We ran HSE06 + Boltzmann transport with a constant mean free path on D019 MoIr3 (r2SCAN-optimized geometry) (remark: not checked against measurements) and found that its transverse orbital magnetoresistance Δρ/ρ at Bλ = 100 T nm (averaged over three axes) is 0.82 %, its transverse orbital magnetoresistance Δρ/ρ at Bλ = 1000 T nm (averaged over three axes) is 28 %, its relative resistivity change from orbital motion in a longitudinal magnetic field, averaged over three axes at Bℓ = 100 T nm is 0.20 % and its relative resistivity change from orbital motion in a longitudinal magnetic field, averaged over three axes at Bℓ = 1000 T nm is 4.7 %.

When the gas-phase reaction SiF4(PMe3) → SiF4 + PMe3 is calculated with PBE0-D3(BJ) (remark: not checked against measurements), the BDE_298 is 29.4 kJ mol⁻¹ and the reaction entropy at a temperature of 298 K and a pressure of 1 bar is 147 J/(mol K).

We ran HSE06 (partly with r²SCAN force constants) + T-matrix on a substitutional Mg impurity in Si (defect charge of -2) (remark: not checked against measurements) and found that its phonon-scattering resonance frequency f_res is 3.1 THz.

We ran PBEsol ΔSCF on r²SCAN+rVV10 geometries on a Si atom (bonded to 3 Cl and Si, and to Si of the surface) of intact adsorbed Si2Cl6 on bare C54-TiSi2(001) (coverage 0.64 per nm²) (remark: its lab check passed, but had no case like this; the thin slab distorts; the surface is metastable, as it has a lower form; partly dissociated, with a bond stretched by over 18%; at best metastable, as a reacted form is lower; a bond of the surface opens) and found that its Si 2p3/2 core-electron binding energy (CEBE) from EF on a scale anchored to one measured line is 101.27 eV and its EB(Si 2p3/2) − EB(substrate Si 2p3/2) is 2.11 eV.

When the aqueous ligand substitution [Si(C2H3O2)(OH)3] + C2H4O2 → [Si(C2H3O2)2(OH)2] + H2O (ligand, in any protonation state: acetate) is calculated with ωB97M-V/C-PCM//B3LYP-D4 with no outer waters (remark: not checked against measurements, and ωB97M-V/SMD's mean absolute error on binding constants is 8.1 log units), the log10(Keq) at T = 25 °C is -4.9.

When P42/nmc-phase ZrO2 with 12.5% La and 6.25% Ge cation substitution, compensated by vacancies on 3.12% of the O sites (fully relaxed, single Zr26La4Ge2O62 SQS) is calculated with DFT (PBEsol) (remark: the same calculation in r2SCAN+rVV10 missed its lab check; the tetragonal cell is distorted, and is tetragonal only on average), the mean static k value at fixed strain is 34.8, the lowest principal static κ at fixed strain is 30.4, the intermediate principal static dielectric constant (strain-clamped) is 33.2 and the largest principal static εr at constant strain is 40.9.

We ran B2GP-PLYP-D3(BJ)//ωB97X-D3(BJ) on the gas-phase dissociative ionization e⁻ + GaCl(OMe) → Ga(OMe) + Cl⁺ + 2 e⁻ (remark: not checked against measurements) and found that its thermochemical threshold at 0 K is 15.00 eV.

We ran LAK on r²SCAN geometries on GaAs (F-43m) with S on 1.56% of the As sites (3.4×10²⁰ cm⁻³) (periodic array of neutral dopants, at the undoped r2SCAN lattice, no spin-orbit coupling) (remark: not checked against measurements) and found that its no. of mobile electrons per dopant atom is 1.

When a Rh self-interstitial in RhAl (Pm-3m, #221) (Rh-Rh split interstitial at an Rh site, axis close to ⟨101⟩) is calculated with r2SCAN meta-GGA, the relaxation volume in a 108-site supercell is 28.3 Å³ and the Bader charge of the Rh interstitial is -1.73 e.

When the band of the bend of CH bonded to three Si (2 modes per cell) at the reacting site before the step H* + H* → H2(g) (at an atom of a step's edge and the lower terrace's nearest (C-H and Si-H); with very narrow terraces) on H-capped, bilayer-stepped (0001) surface of the 4H polytype of SiC (slab model with a cell area of 2.6 nm²) is calculated with r²SCAN+rVV10 (remark: not checked against measurements), the infrared band strength per cell for out-of-plane polarisation is 12 km/mol.

We ran r²SCAN+rVV10 on a surface Ir atom (bonded to 9 Ir, and to Br of the adsorbate; level with the adsorbate-free surface's top heavy atom; one of 3 alike) beside reacted HBr (split into Br (on Ir) and H (on Ir)) on bare Ir(111) (coverage 0.98 per nm²) (remark: other products may be lower) and found that its shortest Ir–Ir bond is 2.64 Å, its length of the longest iridium–iridium bond is 2.81 Å and its bond length between surface Ir and adsorbate Br is 2.60 Å.

We ran transition-state theory on HSE06-D3(BJ)//r²SCAN+rVV10 on (benzene)(1,3-cyclohexadiene)ruthenium adsorbed on AlN(0001) with θ(NH2) = 0.75 and θ(NH3) = 0.25 per top-layer Al atom (1.00 nm² periodic slab model) (remark: not checked against measurements; the polar slab has an unscreened field) and found that its Arrhenius Ea for molecular desorption at 250 °C is 0.56 eV, its common logarithm of k_des in s⁻¹ for the molecularly adsorbed species leaving intact at 150 °C is 10.6, its common logarithm of k_des in s⁻¹ for the molecularly adsorbed species leaving intact at 250 °C is 11.9 and its common logarithm of k_des in s⁻¹ for the molecularly adsorbed species leaving intact at 350 °C is 12.7.

We ran r2SCAN meta-GGA on Cl substituting for Co at the Σ9 (221)[1-10] symmetric tilt grain boundary in fluorite CoSi2 (GB solute coverage = 0.79 atoms nm⁻²) (remark: not checked against measurements) and found that its minimum E_seg with respect to an equivalent bulk CoSi2 site (negative if bound) is -0.13 eV.

We ran CCSD(T)//ωB97X-D3(BJ) on the gas-phase dissociative electron attachment e⁻ + AlCpMe2 → AlMe2 + Cp⁻ (remark: not checked against measurements) and found that its thermochemical threshold at 0 K is 1.61 eV.

We ran r²SCAN+rVV10 on wurtzite AlN with Mg on 8.33% of the cation sites and Zr on 8.33% of the cation sites ((0001) film at -3% biaxial strain, one quasi-random Al40Mg4Zr4N48 cell) (remark: not checked against measurements) and found that its c-axis longitudinal speed of sound under open-circuit conditions is 10.52 km s⁻¹.

When a Ga atom (bonded to 3 C, and to O of the surface) of intact adsorbed GaEt3 on α-cristobalite SiO2(101) with 4.9 single silanols per nm² (coverage 0.61 per nm²) is calculated with HSE06 ΔSCF on r²SCAN+rVV10 geometries (remark: not checked against measurements), the core-level Ga 2p3/2 binding-energy shift (relative to Ga bonded to 3 C in gaseous GaEt3) is -1.14 eV.

We ran RPBE on r²SCAN+rVV10 geometries on bare RuO2(110) and found that its electron work function is 5.37 eV.

We ran ωB97M-V/SMD//B3LYP-D4 on the aqueous cleavage of the Si-O bond of Si(CH3)3-OSiH3 (a cluster model of a low-k organosilicate) by acetic acid (3 further explicit waters, etchant at 1 mol/L, associative path) (remark: this method missed its lab check; the change with temperature is unreliable) and found that its overall free-energy barrier ΔG‡ (80 °C, largest climb from the reactants or any earlier minimum) is 126.1 kJ mol⁻¹ and its per-bond log10 TST rate (rate in s⁻¹) for 1 M etchant at T = 80 °C is -5.8.

We ran r2SCAN meta-GGA on the complex formed by two interstitial hydrogen atoms in Cu (Fm-3m, #225) (supercell: 108 sites, separation: 2.58 Å, shared host neighbors: 2, Cu neighbors of each H: 6) (remark: not checked against measurements) and found that its binding energy (positive for attraction) is 0.005 eV.

We ran TASK on interstitial H near the interface of amorphous Al2O3 on amorphous InGaZn4O7 (2.2 Å into the amorphous InGaZn4O7 from interface 1, bonded to 1 O at charge +1, bonded to 2 Ga at charge -1) (remark: one site in one model; one charge is only metastable; the same calculation in HSE06 missed its lab check) and found that its thermodynamic transition level ε(+1/0) relative to the valence band maximum of amorphous InGaZn4O7 is 4.76 eV.

When an O atom (bonded to 1 In, 1 Ga and 2 Zn at 1.92 to 2.11 Å) in amorphous InGaZnO4 of low density (5.24 g/cm³) (defect-free, quenched sample 4) is calculated with r²SCAN with semicore states (remark: such values missed their lab check; a learned potential made the glass), the ¹⁷O NMR quadrupolar coupling parameter C_Q is 1.51 MHz.

We ran rev-vdW-DF2 on Ru(chd)(CO)3 adsorbed on Ru(0001) precovered with 7.5 O per nm² (1.59 nm² cell, chd: 1,3-cyclohexadiene) (remark: this method missed its lab check on clean surfaces) and found that its surface binding energy of the adsorbate, Eb (negative if bound) is -2.61 eV and its ΔΔE_ads vs. clean surface (positive = weaker binding) is 1.12 eV.

When gaseous V(O)H (name: hydridooxovanadium) is calculated with PBE0-D3(BJ)//ωB97X-D3(BJ) (remark: not checked against measurements), the first vertical ionization energy is 8.65 eV, the AIE is 8.26 eV, the EA_v is 1.22 eV, the electron affinity (adiabatic) is 1.31 eV and the anion vertical detachment energy is 1.41 eV.

We ran PBE0-D3(BJ) on the gas-phase reaction MoCl5 + NH3 → MoCl4(NH2) + HCl (remark: not checked against measurements) and found that its 298 K reaction enthalpy is -15.8 kJ mol⁻¹ and its reaction entropy at a temperature of 298 K and a pressure of 1 bar is -3 J/(mol K).

We ran HISS on a Ba-for-Hf substitution in baddeleyite-type HfO2 (total magnetization (μB): 1 for q = +1, 0 for q = 0) and found that its generalized coordinate change ΔQ, charge states +1/0 is 2.99 amu^½ Å and its maximum atomic displacement between charge states +1 and 0 is 0.29 Å.

We ran DFT (PBEsol) on the 180° DW on (21-30) in wurtzite-type CuI (IDB* with kinks 2.5 u.c. apart, migration step = shift of the existing kinks) (remark: not checked against measurements) and found that its polarization difference across the domain wall is 53.7 μC cm⁻².

We ran scalar-relativistic r²SCAN on the Al–Hf pair (neutral atoms, isolated) (spin treatment: unrestricted, state: lowest found) and found that its twice the total spin projection (2S_z) at 0.25 Å is 3, its twice the total spin projection (2S_z) at 0.3 Å is 1, its twice the total spin projection (2S_z) at 0.35 Å is 3, its twice the total spin projection (2S_z) at 0.4 Å is 3, its twice the total spin projection (2S_z) at 0.45 Å is 3 and its twice the total spin projection (2S_z) at 0.5 Å is 3.

We ran r²SCAN-D4/SMD//B3LYP-D4 on the aqueous cleavage of the Sn-O bond of Sn(OH)3-OIn(OH)2(H2O) (a cluster model of an oxide of In, Ga, Zn or Sn, such as IGZO or ITO) by HCl (with 3 extra waters treated explicitly, 1 mol L⁻¹ preassembled etchant, metal first coordinates the incoming group) (remark: this method missed its lab check; the change with temperature is unreliable; the metal has fewer neighbors than in many solids, so may react far more easily than its film; the metal may hold too few waters; ωB97M-V's barriers on metals are below measured ones; forms with a further bridge, which can be much lower, were left out) and found that its base-10 logarithm of the per-bond Eyring rate in s⁻¹ at 80 °C and a pre-associated etchant concentration of 1 mol L⁻¹ is 3.7.

When N-doped amorphous In-Zn-O (one N_O, In:Zn = 2:1) (O position with first-shell Zn at 2.07, 2.10 Å and In at 2.17, 2.32 Å in the undefected host, EF at the CB minimum, (1/2)N2 and (1/2)O2 as energy references) is calculated with DD-PBE0 (remark: a learned potential made the glass; not checked against measurements, and a related check on crystals missed; a single hole may be bound too weakly; one site in one model), the E_form, charge state 0 is 4.74 eV.

We ran r²SCAN+rVV10 on P42/nmc-phase ZrO2 with 12.5% Gd and 6.25% Si cation substitution, compensated by vacancies on 3.12% of the O sites (fully relaxed, single Zr26Gd4Si2O62 SQS) (remark: this method missed its lab check; the polar phase is strongly distorted; the tetragonal cell is distorted, and is tetragonal only on average) and found that its relative energy (polar Pca2_1 phase = 0) is -67.7 meV per formula unit.

When 2H-stacked WS2 (P63/mmc) in which bromine substitutes for 1.56% of the sulfur atoms (impurity density 5.7×10²⁰ cm⁻³) (layered bulk, periodic dopants (q = 0), undoped r2SCAN+rVV10 cell, w/o SOC) is calculated with TASK on r²SCAN+rVV10 geometries (remark: not checked against measurements; its carriers are neither clearly free nor bound), the change in VBM energy due to doping, with the host atom cores as reference is -0.021 eV, the retained spectral weight at the valence band maximum (VBM) is 99 %, the fraction of the valence band edge state on bromine is 0.1 % and the minority-minus-majority spin splitting of the valence band maximum (VBM) is 0.022 eV.

We ran PBEsol on rescaled r²SCAN geometries on an unsupported Ø 0.59 nm nanowire with [100] axial orientation, made of RhSi (P2_13, #198) (10 atoms per unit cell, composition Rh5Si5) (remark: partly reconstructed from the ideal cut) and found that its g(EF), electronic density of states per atom at the Fermi level is 0.101 states/(eV atom).